{"compound": "Ta₃N₅ (tantalum(V) nitride)", "space_group": "Cmcm, no. 63", "system": "manganese dopant on a tantalum site (MnTa), site 8f (6 N, ⟨d⟩ = 2.09 Å), chemical potentials of the pure elements", "method": "r²SCAN with HSE06 band edges", "remark": "a lower state may be missing; not checked against measurements", "formation energy with Fermi level in mid gap [eV]": 3.70, "most stable charge with Fermi level in mid gap [e]": -1}